Task: estimate the r2SCAN meta-GGA result for As1 Fe1 P1 [Pmn2₁].
Answer: formation energy from the elements -0.27 eV atom⁻¹